{"compound": "Ge₂As₂S₆ClF", "space_group": "Cm", "method": "HSE06+D3", "atomic volume [A^3/atom]": 25.4}